Simulation summary

Compound	Space group	System	Theory	Remark	Mean atomic volume [Å³/atom]
cubic Sr2AuBi	No. 225	-	PET-OMat-S (machine-learned potential)	-	32.3
Bi4SOSe2Cl4	Cm	+3% uniaxial strain along [001]	PET-OMat-S+D3(BJ) (machine-learned potential)	doubtful: it relaxed to a cell whose proportions differ from the given one's by over 8%	26.8